Simulation summary

Task: estimate the r2SCAN+SOC result for antiperovskite Sc3InN (space group No. 221).
Answer: electronic density of states near the Fermi level (within about 0.4 eV) 0.461 states/eV per atom

Task: estimate the r2SCAN result for Hf2WGa3 (space group No. 166).
Answer: lowest Γ-point phonon frequency excluding acoustic modes (imaginary reported as negative) 77.78 1/cm

Task: estimate the r2SCAN+D3(BJ) result for Ba2Sr3CaO6 (space group No. 12).
Answer: direction-averaged optical dielectric constant 3.704 and isotropically averaged refractive index n(λ → ∞) 1.925

Q: What does HSE06 give for ZnScS2 (space group No. 166)?
A: The electronic density of states near the Fermi level (within about 0.2 eV) is 0.411 states/eV per atom, the average Fermi velocity is 4.046 10⁵ m/s, the GH is 43.77 GPa, the polycrystalline Young's modulus (Hill) is 108.0 GPa, the elastic stiffness c11 is 136.9 GPa and the elastic stiffness c12 is 41.90 GPa.

Task: estimate the PBEsol result for BaLa (space group No. 187) (at the lattice parameters of BaSr).
Answer: ρλ figure of merit for c-axis transport 14.92 10⁻¹⁶ Ω m²

Task: estimate the r2SCAN result for Cd2SiSeS3 (space group No. 1) (at the lattice parameters of Hg2SiSeS3).
Answer: average nearest-neighbor distance 2.280 Å and average of the 4 shortest interatomic distances from the Cd site 2.586 Å

Task: estimate the r2SCAN result for ordered Mg0.25Cd0.75Se (space group No. 160) (at the lattice parameters of MgCd3S4).
Answer: direction-averaged optical dielectric constant 5.766 and isotropically averaged refractive index n(λ → ∞) 2.401

Task: estimate the PET-OMat-S (machine-learned potential) result for BeHg4Te5 (space group No. 82).
Answer: bulk modulus K 36 GPa

Task: estimate the HSE06 result for Au2SnInSb (space group No. 156) (remark: doubtful: it relaxed to a cell whose proportions differ from the given one's by over 8%).
Answer: calculated energy gap 0.0 eV

Q: What does PBEsol give for InB3P4 (space group Cm)?
A: The volume per atom is 14 Å^3/atom.

Task: estimate the HSE06 result for LuAg2 (space group I4/mmm) (remark: without LO-TO splitting).
Answer: highest-frequency Γ mode without LO–TO splitting 134 1/cm

Task: estimate the rVV10 result for Bi3SbSe6 (space group No. 160) (remark: without LO-TO splitting).
Answer: highest-frequency Γ mode without LO–TO splitting 182 1/cm